Calculated properties

(In, Sb) co-doped TiO$_{2}$ in the α-PbO$_{2}$ structure (1 In and 1 Sb on Ti sites per 16 f.u.), relaxed to zero stress, lowest-energy configuration sampled; HSE06 on r2SCAN+rVV10 geometries (remark: the same calculation in r2SCAN+rVV10 missed its lab check; the rutile cell can't hold a distortion that may lower it; these methods wrongly put other TiO2 phases below rutile; the α-PbO2-type cell's phonons weren't tested); energy with the rutile phase taken as zero: -10.0 meV per formula unit
α-PbO2-type TiO2 with 2 Zn for Ti and 4 Sb for Ti in 12 formula units, lowest arrangement found, stress-free; DFT-LDA (remark: the same calculation in r2SCAN+rVV10 missed its lab check; these methods wrongly put other TiO2 phases below rutile; the α-PbO2-type cell's phonons weren't tested); energy with the rutile phase taken as zero: -3.2 meV per formula unit